- InGa3N4 (P3m1, #156), V(N) (q = 0) defect (site 3 of 4), 32 atoms per supercell: LDA (remark: doubtful) net spin moment of the cell 0.146 μB, largest spin moment on one atom 0.030 μB
- MgZnO2 (R-3m, #166), V(Zn) (q = 0) defect, 28 atoms per supercell: PBEsol+D3(BJ) net spin moment of the cell 1.947 μB, largest spin moment on one atom 0.168 μB
- BN (P-6m2, #187), V(B) (q = 0) defect (site 1 of 2), 36 atoms per supercell: r²SCAN+rVV10 net spin moment of the cell 2.999 μB, largest spin moment on one atom 0.592 μB
- In2TeSe, P(Te) defect in a sheet, x_P = 25%: PBE net spin moment of the cell 1 μB, largest spin moment on one atom 0.159 μB
- Bi2Te3, V(Bi) (q = 0) defect in a sheet, 35 atoms per supercell: PBE net spin moment of the cell 1 μB, largest spin moment on one atom 0.266 μB
- Ba2ZrPbO6 (I4/m, #87), N(O) defect (4-fold site), x_N = 8.33%: rev-vdW-DF2 net spin moment of the cell 1 μB, largest spin moment on one atom 0.540 μB
- CsIO3 (R3m, #160), N(O) defect, 1-in-27 replacement: r2SCAN net spin moment of the cell 1 μB, largest spin moment on one atom 0.631 μB
- YSc2InN4 (Pmmm, #47), C(N) defect (next to 2 In, 2 Sc and 2 Y), 1-in-16 replacement: PBE (remark: doubtful: the moment doesn't fit the electron count, so bands are partly filled on this k-mesh) net spin moment of the cell 0.625 μB, largest spin moment on one atom 0.244 μB
- rutile (TiO2), F(i) (q = 0) defect, 24 atoms per supercell: PBEsol net spin moment of the cell 1 μB, largest spin moment on one atom 0.401 μB
- In3GaSe3S (P3m1, #156), Pb(In) defect (site 1 of 3), ε_biaxial = +3%, strain plane (0001) in the ordered-cell basis, doping level 1/12: PBE+D3 (remark: doubtful: the moment doesn't fit the electron count, so bands are partly filled on this k-mesh) net spin moment of the cell 0.666 μB, largest spin moment on one atom 0.163 μB
- Co3Sn2S2 (R-3m, #166), Se(S) defect, 1-in-8 replacement: PBE net spin moment of the cell 4.005 μB, largest spin moment on one atom 0.362 μB
- MgCdZn2S4 (Amm2, #38), Bi(Mg) defect, 1-in-4 replacement: LDA net spin moment of the cell 0.915 μB, largest spin moment on one atom 0.455 μB
- GaLuO3 (Cm, #8), V(Lu) (q = 0) defect (6-fold site), 30 atoms per supercell: WC net spin moment of the cell 3 μB, largest spin moment on one atom 0.464 μB
- GaAl4As5 (Imm2, #44), V(As) (q = 0) defect (next to 4 Al), 30 atoms per supercell: PBEsol (remark: doubtful: the moment doesn't fit the electron count, so bands are partly filled on this k-mesh) net spin moment of the cell 0.889 μB, largest spin moment on one atom 0.057 μB
- GeC, V(Ge) (q = 0) defect in a sheet, 32 atoms per supercell: LDA net spin moment of the cell 3.995 μB, largest spin moment on one atom 0.469 μB
- GaAl3O6 (R3, #146), V(Al) (q = 0) defect (site 3 of 3), 40 atoms per supercell: PBE+D3(BJ) net spin moment of the cell 3 μB, largest spin moment on one atom 0.248 μB